Simulation summary

HSE predicts that monoclinic BaO₅SrY₂ in Cm (remark: doubtful: it includes the strain energy of another functional's geometry) has an alloy formation enthalpy from the C2/m parent compounds Ba₂Y₂O₅ and Sr₂Y₂O₅ of 7.003 meV atom⁻¹. r²SCAN gives orthorhombic CuLu₂Pd in Pmc2₁ an incompressibility of 91 GPa. r2SCAN+D3(BJ)-ATM gives monoclinic Ca₂InIr₂Sn₃ in Cm a formation energy from the elements of -0.65 eV per atom. HSE predicts that monoclinic GeMg₂O₆Sn in C2/m (remark: doubtful: two programs disagree under PBEsol) has a computed E_gap of 4.26 eV. GGA-PBEsol gives triclinic Br₃ClH₂LiRb in P1 an aggregate shear-wave velocity VS of 1.347 km s⁻¹ and an elastic Debye temperature θD of 151.8 K. r²SCAN predicts that MgTi5 in P-6m2 has a unit cell dimension a of 2.955 Å and a lattice constant c of 14.29 Å. HSE predicts that the (100) surface of orthorhombic AsIn₃P₂ in Pmn2₁ (d_slab = 6.3 Å) has an ionisation energy of 5.51 eV. r²SCAN gives a (100) thin film of AuCuZr (thickness ≈ 8 Å, Ti substituted for the outermost Au) a net magnetization of 0.51 μB/atom. vdW-DF2 predicts that the Se_S⁰ defect in orthorhombic ordered SnS₀.₅Se₁.₅ in Pmn2₁ (supercell size: 24 atoms, reference: pure elements) has a formation energy E_f of 0.22 eV. HLE16 predicts that the As_Se defect in hexagonal CuKSe in P6₃/mmc (1 out of 8) (remark: doubtful) has a computed widest gap in the density of states around EF of 1.495 eV. HSE predicts that the Cl_Se defect (site 1 of 3) in orthorhombic S₂Se₆TaW₃ in Pmm2 (1 out of 12) (remark: doubtful: it includes the strain energy of another functional's geometry) has a substitution energy E_sub of 0.65 eV. GGA-PBEsol gives the Liᵢ⁰ defect in monoclinic F₅Li₂Mn in C2/c (supercell size: 32 atoms, reference: pure elements) a formation energy E_f of -2.31 eV. HSE predicts that the v_Al⁰ defect in orthorhombic Ag₃Al₂Ga in Pmmn (supercell of 24 atoms) has a DOS near EF (about ±0.4 eV) of 0.250 states/eV per atom. optB88-vdW gives the Zn_Al defect in tetragonal AlCaGa₃ in I4mm (1 out of 9) (remark: doubtful: it includes the strain energy of another functional's geometry) a substitution energy E_sub of -0.10 eV. HSE gives the (100) surface of tetragonal Au₅MgSr in I-4m2 (d_slab = 7.1 Å) (remark: doubtful) a work function φ of 4.32 eV. GGA-PBEsol predicts that the (010) surface of orthorhombic Au₅Pt in Cmmm (d_slab = 6.0 Å) has a computed E_gap of 0.00 eV. AM05 predicts that a neutral Se vacancy in In2Se in P63/mmc (24-atom cell) has a DOS near EF (about ±0.4 eV) of 0.359 states/eV per atom. HSE06+D3(BJ) gives a 2D sheet of monoclinic S₆Se₄Sn₃Ti₂ in C2/m (1L nanosheet) a computed E_gap of 0.00 eV. MS-PBEl predicts that the (10-11) surface of rhombohedral O₂Zr₃ in R-3c (d_slab = 9.2 Å) (remark: doubtful: it includes the strain energy of another functional's geometry) has a surface energy of 1.59 J/m^2. HISS gives the (11-20) surface of hexagonal CuPY in P-6m2 (d_slab = 11.7 Å) (remark: doubtful) a DOS near EF (about ±0.2 eV) of 0.452 states/eV per atom. r²SCAN gives the (10-10) surface of hexagonal CHf₂Zn in P6₃/mmc (d_slab = 5.6 Å) a DOS near EF (about ±0.2 eV) of 0.749 states/eV per atom. vdW-DF-cx gives the (100) surface of orthorhombic Au₃CuIn in Pmmn (d_slab = 8.3 Å) (remark: doubtful) a DOS near EF (about ±0.2 eV) of 0.352 states/eV per atom. HSE gives cubic GaYb in Pm-3m a DOS near EF (about ±0.2 eV) of 0.353 states/eV per atom and an average Fermi velocity of 10.48 10⁵ m/s. BEEF-vdW predicts that the Bi_Ge defect in tetragonal CuGe₂PtSr in I-4m2 (1 out of 10) has a DOS near EF (about ±0.4 eV) of 0.432 states/eV per atom.